Calculations on AgNi in R-3m (pressure: 1.5 GPa) with AM05 yield a magnetic moment of 0.13 μB/atom.